{"compound": "TiTe₃Se", "space_group": "Ama2, #40", "method": "r2SCAN", "ΔHf [eV per atom]": -0.52}
{"compound": "W₂MoS₄Te₂", "space_group": "Cm, #8", "method": "PET-MAD-S 1.6+D3(BJ) (machine-learned potential)", "ΔHf [eV per atom]": -0.71}
{"compound": "SrLa₂HfO₆", "space_group": "R3̄, #148", "method": "r2SCAN", "ΔHf [eV per atom]": -3.66}
{"compound": "yttrium orthoferrite", "space_group": "R3̄c, #167", "method": "r2SCAN", "ΔHf [eV per atom]": -2.72}